DFT results

## ordered SiSe0.5S0.5 in P1, no. 1
r2SCAN+rVV10 results
average volume per atom: 23 Å³ per atom

## ordered Cd0.5Zn0.5S in Pmn21, no. 31
r²SCAN results
average volume per atom: 22 Å³ per atom

## Hf2ZrS3Se3 in P31m, no. 157
rVV10 results
average volume per atom: 24 Å³ per atom

## Sc5Ag4Al in P4/mmm, no. 123
PBEsol results
average volume per atom: 19 Å³ per atom

## Ag4Cu in Cmcm, no. 63
r²SCAN results
average volume per atom: 16 Å³ per atom

## Co5Ni4Cu3 in Cm, no. 8
MACE-MPA-0 (machine-learned potential) results
average volume per atom: 11 Å³ per atom

## Cs4IrO4 in C2/m, no. 12
SevenNet-0 (machine-learned potential) results
average volume per atom: 26 Å³ per atom

## MgPd8 in I4/mmm, no. 139
r²SCAN results
average volume per atom: 15 Å³ per atom